Simulation summary

Within PET-OMat-S+D3(BJ) (machine-learned potential), C substituting for N in ThCdNAs (R-3m) (1 in 8) is found to have a substitution energy of 3.6 eV. A Zr atom occupying a Hf lattice site (Zr_Hf) (next to 4 C and 2 N) in NbHf2CN2 (#107) (1 out of 10) was studied in hybrid DFT (HSE06) (remark: doubtful: it includes the strain energy of another functional's geometry), where its substitution energy equals 0.0 eV. Within DFT (r2SCAN), an As atom occupying a Sb lattice site (As_Sb) (5-fold site) in AgPd4La2Sb3 (#21) (1 out of 9) is found to have a substitution energy of -0.1 eV. A La atom occupying an Y lattice site (La_Y) in ZnIr2Y3Mg3 (#157) (1 out of 9) was studied in vdW-DF-cx (remark: doubtful: it includes the strain energy of another functional's geometry), where its substitution energy equals 0.2 eV. Within hybrid DFT (HSE06), an As atom occupying a Se lattice site (As_Se) in ordered MoSe0.5Te1.5 (#10) (1 out of 4) (remark: doubtful: it includes the strain energy of another functional's geometry) is found to have a substitution energy of 1.4 eV. An O atom occupying a F lattice site (O_F) in LaSF (#187) (1 out of 18) was studied in SevenNet-l3i5 (machine-learned potential), where its substitution energy equals 1.4 eV. A N atom occupying a B lattice site (N_B) in W2B (#140) (1 out of 8) was studied in DFT (r2SCAN), where its substitution energy equals 3.0 eV. Within DFT (r2SCAN), a vanadium atom occupying an In lattice site in tetragonal InAgS2 (1 out of 10) is found to have a substitution energy of -0.5 eV. A Br atom occupying a Te lattice site (Br_Te) in ordered PtSe1.5Te0.5 (#10) (1 out of 4) was studied in SevenNet-l3i5 (machine-learned potential) (remark: doubtful: it includes the strain energy of another functional's geometry), where its substitution energy equals 0.2 eV. A P atom occupying a S lattice site (P_S) (next to 2 Co, 1 Cr and 1 Mg) in CrCoMgS4 (#74) (1 out of 16) was studied in DFT (r2SCAN), where its substitution energy equals 2.0 eV. Within PET-OMat-S (machine-learned potential), an Ir atom occupying a Ga lattice site (Ir_Ga) in Ga2Te5 (#87) (1 out of 8) is found to have a substitution energy of 1.8 eV. A Hf atom occupying a Ti lattice site (Hf_Ti) in AlAuMoTi (#47) (1 out of 8) was studied in DFT (LDA) (remark: doubtful: it includes the strain energy of another functional's geometry), where its substitution energy equals 0.2 eV. A Tl atom occupying a K lattice site (Tl_K) in ScLiK2Cl6 (#87) (1 out of 10) was studied in hybrid DFT (HSE06), where its substitution energy equals 2.0 eV. Within AM05, a Cd atom occupying a Zn lattice site (Cd_Zn) in Zn2Ca2Sr (#127) (1 out of 12) (remark: doubtful: it includes the strain energy of another functional's geometry) is found to have a substitution energy of -0.4 eV. An Al atom occupying a Ga lattice site (Al_Ga) in ordered In0.75Ga0.25As (#38) (1 out of 4) was studied in DFT (LDA) (remark: doubtful: it includes the strain energy of another functional's geometry), where its substitution energy equals -0.4 eV. Within BEEF-vdW, an Al atom occupying a Ge lattice site (Al_Ge) (site 1 of 3) in CuIr3Sr2Ge4 (#21) (1 out of 12) is found to have a substitution energy of -0.5 eV. A Pb atom occupying a Nb lattice site (Pb_Nb) (7-fold site) in Nb5Se4 (#87) (1 out of 15) was studied in r2SCAN+SOC (remark: doubtful: it includes the strain energy of another functional's geometry), where its substitution energy equals 3.3 eV. Within r2SCAN+rVV10, a Mn atom occupying a Fe lattice site (Mn_Fe) in Ni5FeP (#123) (1 out of 4) (remark: doubtful: it includes the strain energy of another functional's geometry) is found to have a substitution energy of -0.5 eV. Within hybrid DFT (HSE06), Cs substituting for Ba in BaSi2 (P6/mmm) (1 in 12) (remark: doubtful: it includes the strain energy of another functional's geometry) is found to have a substitution energy of 2.0 eV. Within DFT-PBEsol, a P atom occupying a C lattice site (P_C) (site 4 of 5) in W2Nb4C5 (#5) (1 out of 15) is found to have a substitution energy of 1.6 eV. Within PET-OMat-S (machine-learned potential), a Tl atom occupying a Rb lattice site (Tl_Rb) in VCu2RbS4 (#40) (1 out of 4) is found to have a substitution energy of 1.8 eV. A Pt atom occupying an Al lattice site (Pt_Al) in L12 Al3Ti (1 out of 24) was studied in PET-OMat-S (machine-learned potential), where its substitution energy equals -2.2 eV. N substituting for C (site 1 of 4) in Si7C4Ge3 (P1) (1 in 8) was studied in MACE-MPA-0 (machine-learned potential), where its substitution energy equals -1.1 eV. Within DFT (r2SCAN), a Cs atom occupying a Ba lattice site (Cs_Ba) in RuBa3NaO6 (#167) (1 out of 12) (remark: not the ground state) is found to have a substitution energy of 4.2 eV. Al substituting for Si in V3C2Si (P63/mmc) (1 in 8) was studied in r2SCAN+SOC, where its substitution energy equals -0.3 eV. Within r2SCAN+rVV10, a Pb atom occupying a Ga lattice site (Pb_Ga) (site 4 of 4) in Ga4In2P5Sb (#8) (1 out of 12) is found to have a substitution energy of 2.0 eV. Within DFT (r2SCAN), a Sb atom occupying a Hf lattice site (Sb_Hf) in Hf2LaNaO6 (#44) (1 out of 8) is found to have a substitution energy of 8.2 eV. Within optB88-vdW, Bi substituting for Te (site 1 of 2) in W3S4Te2 (Cm) (1 in 6) (remark: doubtful: it includes the strain energy of another functional's geometry) is found to have a substitution energy of 1.4 eV. Within hybrid DFT (HSE06), a Ru atom occupying an Ir lattice site (Ru_Ir) in Ir4ZrCaSi4 (#123) (1 out of 12) (remark: doubtful: it includes the strain energy of another functional's geometry) is found to have a substitution energy of 0.4 eV. Within hybrid DFT (HSE06), Sn substituting for In in InGa3Al2As6 (P1) (1 in 4) (remark: doubtful) is found to have a substitution energy of 1.5 eV. Si substituting for Al (site 2 of 3) in La2PtPd3Al4 (P-4m2) (1 in 16) was studied in DFT-PBEsol, where its substitution energy equals -0.3 eV. A Ge atom occupying a C lattice site (Ge_C) in CdCN2 (#166) (1 out of 16) was studied in PBEsol+D3(BJ) (remark: doubtful: it includes the strain energy of another functional's geometry), where its substitution energy equals 3.1 eV.